Relaxed structures from a DFT study of the aqueous cleavage of the B-O bond of B(OH)2-OSi(OH)3 (a cluster model of borosilicate glass) by F⁻; 1 further explicit water

They can include metastable forms and fragments. Learned potentials proposed many of the starting structures.

The reactants' complex (1 B, 1 F, 7 H, 7 O and 1 Si atoms, charge -1, singlet), relaxed in B3LYP-D4 in a continuum of water:
17
pbc="F F F"
O 1.739 0.109 2.461
Si 1.018 0.017 0.997
O 1.363 -1.486 0.471
O 1.586 1.188 0.016
O -0.6 0.193 1.196
B -1.778 0.534 0.571
O -1.897 0.876 -0.738
O -2.94 0.532 1.313
F 0.244 0.9 -2.132
O 0.762 -1.645 -2.155
H 1.583 0.893 3.007
H 1.157 -1.661 -0.487
H 1.142 1.193 -0.886
H -1.056 0.883 -1.285
H -2.788 0.282 2.236
H -0.06 -2.128 -2.33
H 0.526 -0.68 -2.253

The products' complex (1 B, 1 F, 7 H, 7 O and 1 Si atoms, charge -1, singlet), relaxed in B3LYP-D4 in a continuum of water:
17
pbc="F F F"
O -0.348 1.409 1.52
Si -0.497 -0.205 1.752
O 0.929 -0.974 1.499
O -1.66 -0.838 0.783
O -0.94 -0.365 3.317
B 0.498 0.291 -1.745
O -0.686 -0.574 -1.712
O 1.603 -0.359 -1.034
F 0.884 0.516 -3.126
O 0.19 1.58 -1.118
H -0.149 1.622 0.568
H 1.286 -0.827 0.58
H -1.405 -0.818 -0.181
H -0.508 -1.428 -2.132
H 2.403 0.185 -1.058
H -0.519 2.038 -1.592
H -1.081 -1.253 3.677

An intermediate (1 B, 1 F, 7 H, 7 O and 1 Si atoms, charge -1, singlet), relaxed in B3LYP-D4 in a continuum of water:
17
pbc="F F F"
O 0.144 -2.648 -1.741
Si 0.382 -1.276 -0.87
O 1.275 -1.821 0.389
O 1.215 -0.17 -1.768
O -1.013 -0.597 -0.412
B -1.325 0.796 -0.061
O -0.554 1.694 -0.919
O -1.039 1.108 1.348
F -2.745 0.97 -0.287
O 1.37 0.212 2.187
H -0.327 -2.569 -2.583
H 1.415 -1.143 1.1
H 0.801 0.717 -1.651
H -0.489 2.582 -0.542
H -1.662 0.653 1.932
H 2.045 0.873 1.971
H 0.506 0.619 1.908

An intermediate (1 B, 1 F, 7 H, 7 O and 1 Si atoms, charge -1, singlet), relaxed in B3LYP-D4 in a continuum of water:
17
pbc="F F F"
O -1.057 0.322 2.449
Si 0.119 0.852 1.42
O 1.434 0.118 2.098
O 0.199 2.373 1.066
O -0.17 0.009 -0.056
B 0.101 0.571 -1.537
O -0.314 1.929 -1.552
O -0.561 -0.287 -2.466
F 1.512 0.4 -1.704
O -0.11 -2.59 0.093
H -1.95 0.665 2.304
H 2.293 0.302 1.691
H -0.124 2.334 -0.669
H -0.147 -1.003 -0.019
H -1.508 -0.093 -2.507
H 0.807 -2.911 0.079
H -0.524 -2.99 -0.689
